First-principles data

1. amorphous InGaZnO4 (cooled at 3 K/ps), Ga atom (neighbours O at 1.81, 1.93, 1.99 and 2.32 Å; H at 1.68 Å; nearest metal Zn at 3.10 Å; 1.68 Å from the defect) at an O vacancy holding one H (charge 0; as H on metal; the missing O was bonded to 3 Ga; nearest metals Ga at 1.7 Å, Ga at 1.9 Å, Ga at 2.2 Å, Ga at 3.0 Å and Zn at 3.4 Å): HSE06 on r2SCAN geometries (remark: a learned potential made the glass; this form is never the stable one in HSE06) l = 0 component of the spin population in the atom's PAW augmentation sphere 0.026 electrons, atomic p spin population (PAW sphere) 0.042 electrons, nd↑ − nd↓ in the atom's PAW sphere 0.009 electrons